DFT results

[DFT-PBE] TlAsGe2N4 in I-4: average DOS within approximately ±0.2 eV of the Fermi level = 0.685 states/eV per atom